r²SCAN run on Si [Fd-3m], interstitial Al at the perfect screw dislocation, Burgers vector 1/2⟨110⟩, line along ⟨110⟩, core structure: glide set, reconstructed with a double period, one defect per 15.4 Å of line finished: shortest interatomic distance to Al at the core in charge state 0 = 2.38 angstrom, Löwdin Q(Al), core site, charge state 0 = 0.27 e, Hirshfeld μ(Al), core site, charge state 0 = 0.16 μB, distance from the dislocation core center to the most stable site, q = 0 = 0.5 angstrom, ΔV/V (Voronoi) of its most favorable site in the clean core (q = 0) = 3.8 %